At the r2SCAN+rVV10 level, a surface Ru atom (bonded to 6 Al and 4 Ru, and to N of the adsorbate; 0.1 Å above the adsorbate-free surface's top heavy atom) beside intact adsorbed aniline on bare, unpassivated (110) RuAl (coverage 1.00 × 10¹⁴ cm⁻²) shows a shortest Ru–Al bond length of 2.54 Å, a longest Ru–Al bond length of 2.64 Å, a min. Ru-Ru bond distance of 2.96 Å, a maximum Ru–Ru bond length of 3.04 Å and a d(Ru–N_ads) of 2.25 Å.